r²SCAN+SOC run on Pt2Pd3Cu (No. 123) finished: atomic volume = 14.5 Å³ per atom